Computed values

Al3Ru2 (space group I4/mmm, tetragonal), potassium diffusion via vacancies, occupying the Al lattice site, associated with a missing Al atom by DFT-r2SCAN (remark: not checked against measurements) -> E_b(solute–vacancy), with E_b > 0 for attraction 1.19 eV
Ta2AlC (space group P63/mmc), Pd migration by the vacancy mechanism, on Al's site, paired with a vacancy of Al by RPBE on r2SCAN geometries (remark: not checked against measurements) -> E_b(solute–vacancy), with E_b > 0 for attraction -0.15 eV
RhAl (space group Pm-3m), Pt migration by the vacancy mechanism, on Rh's site, paired with a vacancy of Rh by DFT-r2SCAN (remark: not checked against measurements) -> E_b(solute–vacancy), with E_b > 0 for attraction 0.32 eV
HfC (space group Fm-3m), Mn migration by the vacancy mechanism, on C's site, paired with a vacancy of C by PBEsol on r2SCAN geometries (remark: not checked against measurements) -> E_b(solute–vacancy), with E_b > 0 for attraction 0.29 eV
VN (vanadium mononitride) (space group P-6m2, hexagonal), iron diffusion via vacancies, occupying the N lattice site, associated with a missing N atom by optB86b-vdW on r2SCAN geometries (remark: not checked against measurements) -> E_b(solute–vacancy), with E_b > 0 for attraction 1.48 eV
TaN (space group P-62m), Cr migration by the vacancy mechanism, on Ta's site, paired with a vacancy of Ta by optB86b-vdW on r2SCAN geometries (remark: not checked against measurements; may not be converged with the cell's size) -> E_b(solute–vacancy), with E_b > 0 for attraction -0.10 eV
Ta2N (space group P-31m), Zn migration by the vacancy mechanism, on Ta's site, paired with a vacancy of Ta by RPBE on r2SCAN geometries (remark: not checked against measurements) -> E_b(solute–vacancy), with E_b > 0 for attraction 0.21 eV
MoP (molybdenum phosphide) (space group P-6m2, hexagonal), lithium diffusion via vacancies, occupying the Mo lattice site, associated with a missing Mo atom by PBEsol on r2SCAN geometries (remark: not checked against measurements; a structure wasn't relaxed in its final electronic state) -> E_b(solute–vacancy), with E_b > 0 for attraction 0.10 eV
Ni3Si (trinickel silicide) (space group Pm-3m, cubic), ruthenium diffusion via vacancies, occupying the Ni lattice site, associated with a missing Ni atom by DFT-r2SCAN (remark: not checked against measurements) -> E_b(solute–vacancy), with E_b > 0 for attraction 0.15 eV
CoSi2 (cobalt disilicide) (space group Fm-3m, cubic), gallium diffusion via vacancies, occupying the Si lattice site, associated with a missing Si atom by RPBE on r2SCAN geometries (remark: not checked against measurements; a structure wasn't relaxed in its final electronic state) -> E_b(solute–vacancy), with E_b > 0 for attraction 0.10 eV
Ti3SiC2 (titanium silicocarbide) (space group P63/mmc, hexagonal), cadmium diffusion via vacancies, occupying the Si lattice site, associated with a missing Si atom by DFT-r2SCAN (remark: not checked against measurements) -> E_b(solute–vacancy), with E_b > 0 for attraction -0.04 eV
TiSi2 (titanium disilicide) (space group Cmcm, orthorhombic), iron diffusion via vacancies, Ti-site substitution plus Ti vacancy, a < c < b cell convention by RPBE on r2SCAN geometries (remark: not checked against measurements) -> E_b(solute–vacancy), with E_b > 0 for attraction 0.07 eV
IrSi (iridium monosilicide) (space group Pnma, orthorhombic), nickel diffusion via vacancies, Si sublattice, paired with V_Si, lattice parameters b < a < c by RPBE on r2SCAN geometries (remark: not checked against measurements) -> E_b(solute–vacancy), with E_b > 0 for attraction 0.27 eV
ZrSi2 (zirconium disilicide) (space group Cmcm, orthorhombic), tantalum diffusion via vacancies, on Zr's site, paired with a Zr vacancy, axes c < a < b by RPBE on r2SCAN geometries (remark: not checked against measurements) -> E_b(solute–vacancy), with E_b > 0 for attraction 0.27 eV
WSi2 (tungsten disilicide) (space group I4/mmm, tetragonal), germanium diffusion via vacancies, occupying the Si lattice site, associated with a missing Si atom by optB86b-vdW on r2SCAN geometries (remark: not checked against measurements; may not be converged with the cell's size) -> E_b(solute–vacancy), with E_b > 0 for attraction 0.19 eV
V2AlC (vanadium aluminum carbide) (space group P63/mmc, hexagonal), iridium diffusion via vacancies, occupying the Al lattice site, associated with a missing Al atom by RPBE on r2SCAN geometries (remark: not checked against measurements) -> E_b(solute–vacancy), with E_b > 0 for attraction -0.01 eV